Computed values

| crystal | symmetry | case | theory | result |
|---|---|---|---|---|
| Fe₅Cl₁₂ | #10 | - | r2SCAN+U+rVV10 | calculated density 3.07 g/cm3; E_hull (compound itself excluded from the hull) 12 meV/atom |
| Li₃RhO₃ | #163 | - | r2SCAN | V/N 8.9 Å³/atom |
| CrSn₂ | #15 | NM calculation | PBE | bulk modulus B 95 GPa |
| CuNi3O4 | C2/m | - | r2SCAN+U | calculated energy band gap 0.52 eV |